formula & space group & system & functional & remark & segregation energy per Ni atom from the bulk to the relaxed fracture surface (negative for an embrittler) [eV] & relative change in relaxed cleavage energy compared with the pristine crystal [%] & relaxed work of separation W_sep (both surfaces combined) [J m-2] \\
\hline
TiN (titanium nitride) & Fm-3m & cleavage along a (100) plane doped with Ni at Ti sites, 2.79 Ni per nm² or 1 per 4 primitive cells of the plane, neutral cell, cut between atomic planes 2.12 Å apart, with Ti and N outermost on both sides & RPBE on rescaled r2SCAN geometries & not checked against measurements & -0.30 & -6.4 & 1.913 \\